{"formula": "Ta6CrRu", "sg": "I4/mmm", "xc": "DFT (r2SCAN)", "elastic constant (C11) [GPa]": 349, "elastic constant (C12) [GPa]": 184, "elastic constant (C13) [GPa]": 164, "elastic constant (C33) [GPa]": 318, "elastic constant (C44) [GPa]": 94.8, "elastic constant (C66) [GPa]": 95.4}
{"formula": "Ru1 Ta8 W2", "sg": "C2/m", "xc": "DFT (r2SCAN)", "elastic constant (C11) [GPa]": 361, "elastic constant (C12) [GPa]": 174, "elastic constant (C13) [GPa]": 174, "elastic constant (C22) [GPa]": 317, "elastic constant (C23) [GPa]": 197, "elastic constant (C33) [GPa]": 329}
{"formula": "Ca1 La2 Ru1", "sg": "P2_1/m", "xc": "DFT (r2SCAN)", "elastic constant (C46) [GPa]": 4.0}
{"formula": "Co1 Mg4", "sg": "Ibam", "xc": "DFT (r2SCAN)", "elastic constant (C44) [GPa]": 9.0, "elastic constant (C55) [GPa]": 32.5, "elastic constant (C66) [GPa]": 10.6}
{"formula": "Y6C2PSe3", "sg": "C2/m", "xc": "DFT (r2SCAN)", "elastic constant (C46) [GPa]": -5.8}
{"formula": "Hf2 Mg3 N6 Ti1", "sg": "C2/m", "xc": "DFT (r2SCAN)", "elastic constant (C44) [GPa]": 126, "elastic constant (C55) [GPa]": 179, "elastic constant (C66) [GPa]": 177, "elastic constant (C15) [GPa]": -7.4, "elastic constant (C25) [GPa]": 19.1, "elastic constant (C35) [GPa]": 39.4}
{"formula": "Ag1 Hf1 Pd2", "sg": "P4/mmm", "xc": "DFT (r2SCAN)", "elastic constant (C11) [GPa]": 208, "elastic constant (C12) [GPa]": 165, "elastic constant (C13) [GPa]": 105, "elastic constant (C33) [GPa]": 255, "elastic constant (C44) [GPa]": 63.8, "elastic constant (C66) [GPa]": 101}
{"formula": "Mo1 Si1", "sg": "Pnma", "xc": "DFT (r2SCAN)", "elastic constant (C44) [GPa]": 108, "elastic constant (C55) [GPa]": 150, "elastic constant (C66) [GPa]": 153}
{"formula": "Cr1 F4 Na1", "sg": "P2_1/c", "xc": "r2SCAN+U", "elastic constant (C11) [GPa]": 67.4, "elastic constant (C12) [GPa]": 38.1, "elastic constant (C13) [GPa]": 25.1, "elastic constant (C22) [GPa]": 99.6, "elastic constant (C23) [GPa]": 21.8, "elastic constant (C33) [GPa]": 137}
{"formula": "Ca2 O18 Ru7", "sg": "P-1", "xc": "DFT (r2SCAN)", "elastic constant (C44) [GPa]": 78.9, "elastic constant (C55) [GPa]": 56.2, "elastic constant (C66) [GPa]": 60.3, "elastic constant (C14) [GPa]": 13.6, "elastic constant (C15) [GPa]": -20.4, "elastic constant (C16) [GPa]": -9.8}
{"formula": "LaAu", "sg": "Pnma", "xc": "DFT (r2SCAN)", "elastic constant (C44) [GPa]": 26.1, "elastic constant (C55) [GPa]": 11.9, "elastic constant (C66) [GPa]": 23.5}
{"formula": "niobium trisulfide (NbS3)", "sg": "Cmcm", "xc": "r2SCAN+rVV10", "remark": "elastically unstable", "elastic constant (C11) [GPa]": 199, "elastic constant (C12) [GPa]": 17.7, "elastic constant (C13) [GPa]": 28.7, "elastic constant (C22) [GPa]": 59.5, "elastic constant (C23) [GPa]": 19.0, "elastic constant (C33) [GPa]": 202}